{"compound": "(CH3)2NNH2* → N(CH3)2* + NH2* on PF3-precovered Rh(111) (3.0 PF3/nm²)", "system": "slab cell with a surface area of 1.01 nm²", "method": "RPBE//rev-vdW-DF2", "remark": "the layer rearranges into a higher form than its reference, and a lower one may exist", "transition-state energy relative to the adsorbed reactant [eV]": 0.81, "TS energy shift, covered minus clean surface, gas-referenced [eV]": 0.43}
{"compound": "the reaction CH3C(CH)OH* → CH3C(CH)O* + H* on Co/Si-terminated CoSi2(110)", "method": "optB88-vdW//rev-vdW-DF2", "remark": "the same calculation in rev-vdW-DF2 missed its lab check", "transition-state energy relative to the adsorbed reactant [eV]": 0.41}
{"compound": "the reaction N2H4* → NH2NH* + H* on Ru(0001) precovered with 1.3 chd per nm²", "system": "1.59 nm² cell, chd: 1,3-cyclohexadiene", "method": "optB88-vdW//rev-vdW-DF2", "remark": "the same calculation in rev-vdW-DF2 missed its lab check on clean surfaces' barriers; the search may have missed a lower arrangement of the layer", "transition-state energy relative to the adsorbed reactant [eV]": 0.80, "reverse activation barrier from the separately adsorbed products [eV]": 1.56}
{"compound": "reaction Ti(N(CH3)2)2Cl* → Ti(N(CH3)2)2* + Cl* on Si/Ti-terminated Ti5Si3(0001)", "method": "r²SCAN+rVV10//rev-vdW-DF2", "remark": "the same calculation in rev-vdW-DF2 missed its lab check; run without spin, with rev-vdW-DF2's change with spin added; the program warned about an electronic state", "transition-state energy relative to the adsorbed reactant [eV]": 0.55}
{"compound": "the reaction HfCp2(NH)Cl2* → Hf(HCl)Cp2NCl* on Hf/N-terminated HfN(100)", "method": "optB88-vdW//rev-vdW-DF2", "remark": "the same calculation in rev-vdW-DF2 missed its lab check; the path's real top is probably higher; probably too high; only an estimate, as no saddle converged", "transition-state energy relative to the adsorbed reactant [eV]": 3.21}
{"compound": "the reaction RuCp2* → Ru(Cp)* + (Cp)* on Al-terminated RuAl(100) precovered with 5.0 C2H5 per nm²", "system": "1.61 nm² cell", "method": "r²SCAN+rVV10//rev-vdW-DF2", "remark": "the same calculation in rev-vdW-DF2 missed its lab check on clean surfaces' barriers; a lower path may have been missed; DFT didn't follow the whole path", "transition-state energy relative to the adsorbed reactant [eV]": 3.19, "transition-state energy relative to the gas-phase reactant [eV]": 2.67}
{"compound": "reaction Co(tmeda)Cl* → CoCl* + tmeda* on Co/Si-terminated CoSi(100)", "system": "tmeda: tetramethylethylenediamine", "method": "optB88-vdW//rev-vdW-DF2", "remark": "the same calculation in rev-vdW-DF2 missed its lab check", "transition-state energy relative to the adsorbed reactant [eV]": 0.61}
{"compound": "reaction Ir(MeCp)(cod)* → Ir(cyclo[CCH2CH2CHCHCH2CH2CH])(MeCp)* + H* on Ir(211)", "system": "cod: 1,5-cyclooctadiene", "method": "r²SCAN+rVV10//rev-vdW-DF2", "remark": "the same calculation in rev-vdW-DF2 missed its lab check; an adsorbate's ring lies on the surface, and has nearly left its metal", "transition-state energy relative to the adsorbed reactant [eV]": 0.28}